Calculated properties

Task: estimate the r2SCAN result for monoclinic ordered In2Al2.5Ga0.5As4Bi in C2.
Answer: mean electron mass 0.05 electron masses

Q: What does HSE06 give for the point defect Cd_Ti in LiNbO3-type O3TiZn in R3c (1 in 8)?
A: The lattice constant a is 5.112 Å, the lattice constant c is 13.94 Å, the mean distance from the doped site to its 3 nearest neighbours is 2.122 Å and the change in volume per atom is 2.816 %.

Task: estimate the LDA+U result for the point defect Fe_Ti in 1T-S2Ti in P-3m1 (25% Fe) (remark: doubtful: the moment doesn't fit the electron count, so bands are partly filled on this k-mesh).
Answer: net spin moment of the cell 4.346 μB and largest spin moment on one atom 3.618 μB

Q: What does r2SCAN give for the neutral point defect La_Ga (4-fold site) in tetragonal ordered LaNi2In0.5Ga1.5 in P-4m2 (30-atom cell)?
A: The mean outward shift of the defect site's first shell of neighbours is 0.180 Å and the largest shift of a host atom is 0.223 Å.